otherwise H-covered Ge(110), band of the Ge-H stretch of GeH bonded to three Ge (2 modes per cell) at the reacting site before the step H2S(g) → SH* + H* (at two bonded surface atoms (bare Ge and bare Ge)), 1.4 nm² cell by PBEsol (remark: not checked against measurements) => IR intensity per cell with the field normal to the surface 29 km/mol
Ta(HCl)(NH<sub>2</sub>)Cl<sub>3</sub>* → Ta(NH<sub>2</sub>)Cl<sub>3</sub>* + HCl* on TaN(10-11) (ε phase, N-term.) by rev-vdW-DF2 (remark: this method missed its lab check; freeing the products takes more than this barrier; no saddle, and the path may rise further; a reactant or product has no intact minimum) => E<sub>a</sub> along the proposed path (from the adsorbed reactant) 0.00 eV
formation of BBr<sub>2</sub> and HBr from BBr<sub>3</sub> and a free H atom via gas-phase abstraction by transition-state theory with Eckart tunneling on r²SCAN-D4//ωB97X-D3(BJ) => common logarithm of the high-pressure limiting rate coefficient in cm³ molecule⁻¹ s⁻¹ at 100 °C -16.2, common logarithm of the high-pressure limiting rate coefficient in cm³ molecule⁻¹ s⁻¹ at 200 °C -14.9, common logarithm of the high-pressure limiting rate coefficient in cm³ molecule⁻¹ s⁻¹ at 300 °C -14.1, common logarithm of the high-pressure limiting rate coefficient in cm³ molecule⁻¹ s⁻¹ at 400 °C -13.5
Al, v<sub>Al</sub>-mediated Ru<sub>Al</sub> diffusion, path: the lowest for long-range travel by r2SCAN => migration barrier 2.08 eV
an isolated pair of neutral He and Sr atoms, lowest electronic state found, head-on collision, by centre-of-mass energy by scalar-relativistic PBE0 (remark: not checked against measurements) => classical turning point at 1 eV 1.983 Å, classical turning point at 3 eV 1.611 Å, classical turning point at 10 eV 1.264 Å, classical turning point at 30 eV 0.948 Å, classical turning point at 100 eV 0.647 Å, classical turning point at 300 eV 0.436 Å
single Cu adatom on 3% biaxially tensile-strained W(110) by r²SCAN+rVV10 => shortest interatomic distance to W at the equilibrium adsorption site (lowest in energy) 2.48 Å, adsorption height at the most stable site, measured from the clean surface's topmost atom 1.80 Å, Bader charge at the most stable site -0.28 e, abs(μ<sub>spin</sub>) on the adatom (Hirshfeld, lowest site) 0.00 μ_B
hexagonal BaMo<sub>3</sub>Se<sub>3</sub> (P6<sub>3</sub>/m), relaxed using the r2SCAN functional by r²SCAN + Boltzmann transport with a constant relaxation time (remark: this method missed its lab check on Hall coefficients for a constant mean free path; the mean Hall coefficient's sign depends on the scattering that is assumed; may not be converged; so anisotropic that a polycrystal's value can lie far from the mean) => ordinary Hall coefficient R<sub>0</sub> at 295 K in a weak field parallel to a (negative for electron-like carriers) -2.18 ×10⁻¹⁰ m³/C, low-field ordinary Hall coefficient R<sub>H</sub> at 295 K for B ∥ c 49.0 ×10⁻¹⁰ m³/C, 295 K ordinary Hall coeff. (low field, avg. over directions, − for electrons, + for holes) 14.9 ×10⁻¹⁰ m³/C
the gas-phase reaction ZrI4 + H2O → ZrI3(OH) + HI by transition-state theory on r²SCAN-D4//PBE0-D3(BJ) (remark: not checked against measurements; the barrier from the reactants' complex may be much higher) => log10 of the pseudo-first-order rate constant in s⁻¹ at 100 Pa of co-reactant and 200 °C 1.5, log10 of the pseudo-first-order rate constant in s⁻¹ at 100 Pa of co-reactant and 300 °C 1.9, log10 of the pseudo-first-order rate constant in s⁻¹ at 100 Pa of co-reactant and 400 °C 2.2
a free-standing (101) film of 5 cation layers cut from polar orthorhombic (Pca21) HfO2, polar axis c, bare by HSE06 on r²SCAN+rVV10 geometries (remark: this method missed its lab check; it may have no barrier to the lower form; only metastable; the k-mesh can miss a band edge) => E<sub>vac</sub> − E<sub>VBM</sub>(bulk) at the positive polar surface 6.87 eV, IP (bulk VBM, P⁻ surface) 8.13 eV
bixbyite In2O3 (Ia-3), N on O's site next to N on O's site, in its lowest form at each charge by DD-r²SCAN (remark: the supercell may bias an open shell's anisotropy; not checked against measurements) => lowest (most negative or least positive) strain derivative of the formation energy among defect orientations, (001) biaxial tension, charge state +3, Fermi level at the valence band maximum -191 meV/%, biaxial strain coefficient of the defect formation energy ((001) plane, tensile positive), highest value over all orientations, charge state +3, Fermi energy at the valence-band edge -102 meV/%, lowest slope of formation energy vs. tensile strain among defect orientations, uniaxial stress along [110], charge +3, Fermi level at the valence band maximum -71 meV/%, formation energy change per unit tensile strain under [110] uniaxial stress, highest value over orientations, q = +3, E<sub>F</sub> at the valence band maximum 1 meV/%
reaction Co(acac)2* → Co(acac)* + acac* on Si-terminated CoSi2(111), acac: acetylacetonate by rev-vdW-DF2 (remark: this method missed its lab check; DFT didn't follow the whole path) => forward barrier E<sub>a</sub>,fwd, referenced to the adsorbed reactant 0.59 eV, apparent activation energy relative to the gas-phase reactant -1.39 eV
7 atomic planes of B1 TiN(111), Ti-terminated, between CsCl-type IrAl(110) electrodes, stacking sequence from the bottom, 6:10:6 surface-cell match, coherency strain at most 1.3%, relative azimuthal rotation of close-packed rows between neighbours 19° then 19° by PBEsol + spin-orbit coupling + Landauer transport (remark: the same calculation in r2SCAN missed its lab check on sharp joins of pure metals; an idealized interface) => resistance–area product (RA) 12.8 fΩ m², electron reflection coefficient R (mean) 79.6 %, area-normalised Landauer conductance, G/A 0.06214 ×10¹⁵ S/m²